DFT results

When Ag$_2$F$_4$Sr [#139] is calculated with DFT-r2SCAN, the total magnetic moment per atom is 0.0 μ_B/atom.
When Ta2VC2 [R-3m] is calculated with DFT-r2SCAN, the total magnetic moment per atom is 0.0 μ_B/atom.
We ran DFT-r2SCAN on CaHf5Pd [P21/m] (remark: the magnetic order is undecided) and found that its total magnetic moment per atom is 0.0 μ_B/atom.
When BiLaO$_6$Sb [#2] is calculated with r2SCAN+rVV10, the total magnetic moment per atom is 0.0 μ_B/atom.
When MgO$_6$TeTi [#149] is calculated with r2SCAN+U, the total magnetic moment per atom is 0.0 μ_B/atom.
We ran DFT-r2SCAN on Co$_3$Cu$_8$Ni$_2$ [#166] (remark: the magnetic order is undecided) and found that its total magnetic moment per atom is 0.5 μ_B/atom.
When BaIrTe3 [P21/c] is calculated with DFT-r2SCAN, the total magnetic moment per atom is 0.0 μ_B/atom.
When CuMgMnPtSe$_4$ [#129] is calculated with r2SCAN+rVV10, the total magnetic moment per atom is 0.0 μ_B/atom.
We ran DFT-r2SCAN on Ag$_5$Nb$_3$ [#2] and found that its total magnetic moment per atom is 0.0 μ_B/atom.
We ran HSE06+D3 on Bi$_2$FeTe$_5$Zn [#164] (remark: the magnetic order is undecided) and found that its total magnetic moment per atom is 0.4 μ_B/atom.
We ran DFT-r2SCAN on C$_3$In$_5$ [#2] and found that its total magnetic moment per atom is 0.0 μ_B/atom.
We ran r2SCAN+rVV10 on thallium(III) selenide [#166] and found that its total magnetic moment per atom is 0.0 μ_B/atom.